clean Si(111)-2×2 adatom surface, reaction SiH2Cl2(g) → SiHCl2* + H* (dissociative adsorption; SiHCl2 goes to the Si adatom and H to the Si rest atom) at an adatom and the nearest rest atom (bare Si and bare Si), 1.54 nm² surface cell
functional: r2SCAN+rVV10
d(Si–Si) at the TS (bond formed): 3.17 Å
d(H–Si) at the TS (bond formed): 1.81 Å
d(Si–H) at the TS (bond cleaved): 1.71 Å
lower bound on ν‡ (imaginary mode, absolute value): 448 cm-1